1. calcium titanate-type MgAl2O4, Ru substituting for Al (Ru_Al), 1/12 substitution: SCAN+rVV10 net spin moment of the cell 0.999 μB, largest spin moment on one atom 0.804 μB
2. HfTiSe4 (C2/m), sheet, 2 layers: r2SCAN+rVV10 (remark: doubtful: the gap is so narrow that the bands may be crossed or inverted) computed smallest direct gap 0.138 eV
3. CsScMnBr6 (cesium scandium manganese bromide) (P312), (11-20) face, film 6.8 angstroms in thickness: PBEsol+DMFT largest lasting moment of a d shell in the paramagnet 4.859 μB, largest instantaneous moment of a d shell 4.873 μB
4. Hf2Ti2N3 (P-1), neutral Ti interstitial, 35-atom cell: hybrid DFT (HSE06) density of states within about 0.4 eV of the Fermi level 0.325 states/eV per atom
5. GeSi2N4 (P21/m), Ga substituting for Si (site 2 of 2), 25% Ga: DFT (r2SCAN) net spin moment of the cell 1 μB, largest spin moment on one atom 0.267 μB
6. TaRuO4 (tantalum ruthenium oxide) (I4_1md), (110) face, film 4.8 angstroms in thickness: DFT (r2SCAN) mean distance to the nearest neighbour 1.881 Å, distance between the film's outermost nuclei 4.646 Å, shortest distance between two atoms 1.833 Å
7. K2CaSn2S4 (potassium calcium tin sulfide) (C2/m), (100) face, film 6.5 angstroms in thickness: TM electron affinity 2.39 eV
8. MgAc2O4 (magnesium actinium oxide) (I4/mmm), N substituting for O (N_O) (next to 2 Mg), 1/20 substitution: hybrid DFT (HSE06) lattice constant a 3.949 Å, lattice constant c 13.14 Å, mean distance from the doped site to its 2 nearest neighbours 2.033 Å, change in volume per atom 0.647 %